DFT results

compound; symmetry; lab value; functional; formation energy [eV per atom]
ZrTi4N5; I4/m; -; DFT-r2SCAN; -1.9
ZrAl3-type MnPd3; -; -; DFT-r2SCAN; -0.4
SrBr2; P21/c; SrBr2 (P4/n): formation enthalpy -2.479 eV/atom (298 K); DFT-r2SCAN; -2.4
Na2CuF4; #139; -; DFT-r2SCAN; -2.3
Cs3Sc2Cl9; #160; -; r2SCAN+rVV10; -2.5
CaSiP; #63; -; DFT-r2SCAN; -0.7
Hg6I5Cl; P3m1; -; r2SCAN+rVV10; -0.3
CoF3; #15; CoF3 (R-3c): formation enthalpy -790 kJ/mol (298 K); r2SCANh; -2.3
CaVOS2; #2; -; DFT-r2SCAN; -2.0
defect chalcopyrite ZnAl2Se4; -; -; DFT-r2SCAN; -1.0
BaMn2Cu2As3; P-4m2; -; DFT-r2SCAN; -0.6
V3As4O15; #8; -; r2SCAN+U; -1.8